Nb$_{3}$Ta$_{3}$Ti$_{2}$C$_{4}$ in P3m1, -0.5% uniaxial strain along [0001]
functional: PET-OMat-S (machine-learned potential)
strain-induced change in total energy: 0.353 meV per atom
uniaxial stress (tension positive): -1.672 GPa

ZnO in F-43m, +3% biaxial strain in the (111) plane
functional: rigid-ion Morse (force field)
strain-induced change in total energy: 16.14 meV per atom
average in-plane stress (tensile positive): 7.197 GPa

Rb2PdI6 in Fm-3m, +3% uniaxial strain along [111]
functional: PET-OMat-S (machine-learned potential)
strain-induced change in total energy: 1.504 meV per atom
uniaxial stress (tension positive): 0.368 GPa

Ti$_{2}$SiGe in Pmmm, +1.5% shear strain between [010] and [001]
functional: PET-MAD-S 1.6 (machine-learned potential)
strain-induced change in total energy: 0.082 meV per atom
shear stress: 0.067 GPa

Ag$_{2}$SiTeO$_{6}$ in R3, +3.6% biaxial strain in the (0001) plane, other dimensions held
functional: MACE-MPA-0 (machine-learned potential)
strain-induced change in total energy: 30.18 meV per atom
average in-plane stress (tensile positive): 9.773 GPa

GaInCu$_{2}$O$_{4}$ in P$\bar{6}$m2, +1.5% uniaxial strain along [0001], other dimensions held
functional: BLYP+D3(BJ)
strain-induced change in total energy: 3.081 meV per atom
uniaxial stress (tension positive): 5.220 GPa

ilmenite-type MnGeO$_{3}$, -1.2% uniaxial strain along [0001]
functional: SevenNet-l3i5 (machine-learned potential)
strain-induced change in total energy: 0.989 meV per atom
uniaxial stress (tension positive): -2.401 GPa

InScN$_{2}$ in R$\bar{3}$m, +1.5% biaxial strain in the (0001) plane
functional: AM05
strain-induced change in total energy: 6.848 meV per atom
average in-plane stress (tensile positive): 6.026 GPa

Ti3Co3Si2Ge in P-6, -2% biaxial strain in the (0001) plane
functional: CHGNet 0.3.0 (machine-learned potential)
strain-induced change in total energy: 5.584 meV per atom
average in-plane stress (tensile positive): -3.419 GPa

Bi$_{4}$CdZnO$_{12}$ in Pm, +1.6% biaxial strain in the (100) plane, other dimensions held
functional: GGA-PBE
remark: doubtful
strain-induced change in total energy: 3.718 meV per atom

NbScO$_{4}$ in Cmmm, +2.4% biaxial strain in the (010) plane
functional: MACE-MPA-0 (machine-learned potential)
strain-induced change in total energy: 20.98 meV per atom
average in-plane stress (tensile positive): 10.87 GPa

TaGaSr$_{2}$O$_{6}$ in I4/m, -1% biaxial strain in the (001) plane
functional: GGA-PBE
strain-induced change in total energy: 2.094 meV per atom
average in-plane stress (tensile positive): -2.497 GPa

InScAl$_{2}$N$_{4}$ in P2/m, +0.8% uniaxial strain along [001]
functional: r²SCAN
strain-induced change in total energy: 0.775 meV per atom
uniaxial stress (tension positive): 3.268 GPa

In$_{2}$PAs in P$\bar{4}$m2, +1.5% biaxial strain in the (001) plane
functional: GFN1-xTB (tight binding)
strain-induced change in total energy: 2.262 meV per atom
average in-plane stress (tensile positive): 0.891 GPa

Zr$_{2}$Hf$_{2}$S$_{3}$Se$_{5}$ in P3m1, +2% biaxial strain in the (0001) plane
functional: LDA
strain-induced change in total energy: 8.616 meV per atom
average in-plane stress (tensile positive): 2.925 GPa

Ga2Al2NP3 in Pm, +3% shear strain between [010] and [001]
functional: PET-OMAD-S (machine-learned potential)
strain-induced change in total energy: 2.560 meV per atom
shear stress: 1.512 GPa